- dissociative electron attachment to gas-phase WH₂F yielding WHF⁻ + H: B2GP-PLYP-D3(BJ)//ωB97X-D3(BJ) (remark: not checked against measurements; a ground state's spin is unsure) thermochemical threshold at 0 K 1.88 eV
- AsGa, substitutional molybdenum on the gallium site, charge +1, 2 unpaired electrons: GGA-PBEsol (remark: from a small supercell, whose images affect the defect strongly) onsite force constant Φii of the molybdenum atom along any direction 15.2 eV/Å²
- La-doped wurtzite Al₀.₇₅Sc₀.₂₅N with La on 16.7% of cation sites, (0001) film at 0% biaxial strain, one quasi-random Al28Sc12La8N48 cell, lowest unconstrained path found for polarization reversal in 48 formula units: r2SCAN+rVV10 (remark: not checked against measurements) activation barrier for ferroelectric switching 27.3 meV per formula unit
- CH₃CHNCH₃ on Al/Sc-terminated Al₃Sc(111): r2SCAN+rVV10//rev-vdW-DF2 (remark: the same calculation in rev-vdW-DF2 missed its lab check) adsorption energy E_ads (negative = bound) -1.93 eV, formation energy referenced to gas-phase CH₄, NH₃ and H₂ 1.97 eV
- zinc-blende GeSi, substitutional rhenium on the silicon site: G0W0@r2SCAN + r2SCAN relaxation energies (remark: spin-orbit coupling matters here, and is left out; less sure for a partly filled d or f shell; not converged with the cell's size; not checked against measurements) acceptor level (0/-1) above Ev 0.45 eV
- amorphous In-Ga-Zn oxide (In:Ga:Zn = 2:2:1), O atom (bonded to 2 In and 1 Ga; 3.69 Å from the defect) at interstitial H (charge -1; as H on metal; nearest metals Ga at 1.6 Å, In at 2.5 Å, Zn at 3.3 Å, Zn at 3.3 Å and In at 3.3 Å): r²SCAN (remark: such values missed their lab check; a learned potential made the glass; usually not the lowest form at this charge; the sign means little, as η is near 1) ¹⁷O quadrupole coupling constant (C_Q) -4.43 MHz, electric field gradient asymmetry parameter 0.98
- C (Fd-3m, No. 227), substitutional B on the C site at the 90° Shockley partial dislocation, Burgers vector 1/6⟨112⟩, line along ⟨110⟩, glide plane (111), core structure: glide set, with the double-period reconstruction, one defect per 10.1 Å of line: r²SCAN nearest-neighbor distance of B at the dislocation core, charge state -1 1.59 Å, Löwdin Q(B), core site, charge state -1 -0.02 e, distance of the lowest-energy site from the dislocation core centre, charge state -1 2.5 Å, excess Voronoi volume, in the undecorated dislocation core, of the lowest-energy site for defect charge -1 11.8 %
- amorphous In2O3, O atom (bonded to 3 In; 3.81 Å from the defect) (the higher in coupling of 2 such) at interstitial H (charge -1; as a hydroxyl; nearest metals In at 2.6 Å, In at 2.7 Å, In at 2.8 Å, In at 2.8 Å and In at 3.1 Å): r²SCAN (remark: such values missed their lab check; a learned potential made the glass; it may ionize in a larger cell; metals trap two of the electrons, and in HSE06 such forms are almost never as stable as charge +1; includes a lasting rearrangement of the glass) ¹⁷O quadrupole coupling constant (C_Q) 4.67 MHz, electric field gradient asymmetry parameter 0.06
- polar o-ZrO₂ with 18.8% of the cations replaced by Ce, stress-free, one quasi-random Zr26Ce6O64 cell: r2SCAN+rVV10 density 6.218 g/cm³, effective phonon frequency of the polar modes 270 cm-1
- 3-layer stack of InSe in AbbA BaaB AbbA stacking, sites lettered from the bottom, anions in capitals: rev-vdW-DF2 (remark: not checked against measurements) absolute VBM position (referenced to the vacuum above) -5.733 eV, conduction band edge Ec relative to the vacuum level on the upper side -4.979 eV
- gaseous AlMe(PH3)⁺, doublet, cation of: methyl(phosphine)aluminium: ωB97X-D3(BJ) Hirshfeld partial charge on aluminum 0.58 e, methyl ligand charge (Hirshfeld) -0.05 e, total Hirshfeld charge q of the PH3 moiety 0.47 e, spin population (Hirshfeld) of the aluminum atom 0.74, Hirshfeld spin population on CH₃ 0.14, Hirshfeld spin on the phosphine ligand 0.12
- bare W(110), ordered monolayer of the alkyne C8H6 (R-C≡CH → RCC* + ½ H2, R = phenyl), 4.04 molecules per nm², 2 per cell: rev-vdW-DF2 (remark: not checked against measurements) reaction energy per molecule relative to the uncoated surface and gas-phase molecules (negative = favorable) -4.04 eV, monolayer formation energy per unit area from the uncoated surface and the gas (negative if favourable) -16.3 eV/nm², work function of the unfunctionalized surface 5.07 eV
- gaseous Au(PMe3)⁻, singlet, in loosely held pieces, anion of: (trimethylphosphine)gold: ωB97X-D3(BJ) interatomic distance d(Au-P) 4.494 Å
- SiH₃SiH₂SiH₂(ads) → SiH₃SiH₂(ads) + SiH₂(ads) on Si-terminated t-WSi₂(112): optB88-vdW//rev-vdW-DF2 (remark: not checked against measurements) ΔEr (each adsorbed species calculated separately) -0.48 eV
- Si(110), with one F on each top Si atom, etch step (*Si)(*SiF)2SiF + H2O(g) + H2O(g) → (*Si)(*SiF)2Si(OH) + HF(g) + H2O(g) (H2O replacing F, with a second H2O as the proton's relay), 1.25 nm² cell: RPBE//r2SCAN+rVV10 (remark: r2SCAN+rVV10 missed its lab check on barriers; a higher saddle may lie on the way) activation energy Ea with respect to the adsorbed reactant state 1.08 eV, E(TS) − E(separated reactants) 0.89 eV, reverse barrier height measured from the adsorbed product state 0.11 eV, overall activation barrier including desorption (largest uphill energy difference from any state to a later one) 1.08 eV
- silicon dangling bond with two Si neighbors and one O neighbor, near the interface of a HfO₂/SiO₂ bilayer on Si(001), 0.6 Å into the Si from interface 1, the upper (001) face of Si against SiO2, total charge 0, reaction: Si-H + H′2 → Si-H′ + HH′: RPBE + transition-state theory with a kT/h prefactor (remark: one path at one site in one model; more than one step, with one saddle converged; the same calculation in HSE06 missed its lab check) log10 of the forward rate constant (s⁻¹) from the ZPE-corrected barrier at 125 °C -7.9, log10 of the forward rate constant (s⁻¹) from the ZPE-corrected barrier at 400 °C 0.8, zero-point-corrected log10 of the reverse reaction rate in s⁻¹ at 125 °C -15.2, zero-point-corrected log10 of the reverse reaction rate in s⁻¹ at 400 °C -3.5
- a-InGaZnO₄ (cooling rate 3 K/ps), Zn atom (bonded to 4 O; 2.99 Å from the defect) at interstitial H (charge -1; as H on metal; nearest metals Zn at 1.5 Å, Ga at 2.5 Å, Ga at 2.7 Å, In at 2.9 Å and Ga at 3.0 Å): r²SCAN (remark: such values missed their lab check; a learned potential made the glass; usually not the lowest form at this charge; includes a lasting rearrangement of the glass) QCC C_Q for Zn-67 18.5 MHz, electric field gradient asymmetry parameter 0.72
- HfO₄Si (I4₁/amd, No. 141), substitutional tin on the hafnium site, in its lowest form at each charge: r²SCAN (remark: not checked against measurements) transition level (0/-2) above Ev 4.37 eV, pressure coefficient of the (0/-2) charge transition level with respect to the valence band edge 61 meV/GPa, rate of change with pressure of EC − ET for the (0/-2) level -36 meV/GPa
- Si–Si bond cleavage by water in the Si cluster model Si(OH)₃-SiH₃ in the aqueous phase, 4 further explicit waters, in pure water, associative path: DLPNO-CCSD(T)/CBS//B3LYP-D4 plus ωB97M-V/SMD solvation (remark: this method missed its lab check; in ωB97M-V/SMD it lies below a neighboring minimum, so is no barrier from that side) Gibbs free energy change at 25 °C from the separated reactants to transition state 1 (Si-O bond-forming step) 58.3 kJ/mol
- amorphous 1:3:2 indium-gallium-zinc oxide, Ga atom (bonded to 4 O; 3.85 Å from the defect) at an O vacancy holding one H (charge +1; as H on metal; the missing O was bonded to 1 In and 2 Ga; nearest metals Ga at 1.8 Å, In at 2.1 Å, Ga at 2.8 Å, Ga at 3.2 Å and Ga at 3.2 Å): LAK on r2SCAN geometries (remark: such values missed their lab check; a learned potential made the glass) NQCC C_Q for Ga-71 18.6 MHz
- CsCl-type AlPd, r2SCAN structure: PBEsol + Boltzmann transport with a constant mean free path (remark: the same calculation in r2SCAN missed its lab check) ordinary Hall coefficient R0 in the weak-field limit at 295 K (negative for electron-like carriers) 0.645 ×10⁻¹⁰ m³/C
- bare tetragonal SrTiO3(001), SrO-ended, surface O atom (bonded to Ti and 4 Sr; level with the surface's top heavy atom; one of 8 alike): r2SCAN ΔSCF on r2SCAN+rVV10 geometries (remark: its lab check passed, but had no case like this; the real surface's full reconstruction is left out) O 1s binding energy (referenced to the vacuum level, calibrated to one measured line) 531.60 eV, O 1s core-level shift with respect to the substrate line 0.15 eV, ΔBE_initial(O 1s) vs. substrate peak 0.13 eV, final-state (screening) contribution to the O 1s binding energy shift from the substrate line 0.02 eV
- Ru(0001), with a quarter layer of O in hcp hollows (2×2), Cl atom (bonded to Hf, and to Ru of the surface; one of 2 alike) of intact adsorbed HfCp2Cl2, coverage 0.99 per nm²: PBEsol ΔSCF on r2SCAN+rVV10 geometries (remark: not checked against measurements) core-level Cl 2p3/2 binding-energy shift (relative to Cl bonded to Hf in gaseous HfCp2Cl2, after adding the adsorbate-free surface's work function) -0.52 eV
- gas-phase dissociative ionization e⁻ + CoCl(tmeda) → CoCl + tmeda⁺ + 2 e⁻, tmeda: tetramethylethylenediamine: ωB97M-V//ωB97X-D3(BJ) (remark: not checked against measurements; the double hybrid and the other functionals disagree) thermochemical threshold at 0 K 9.32 eV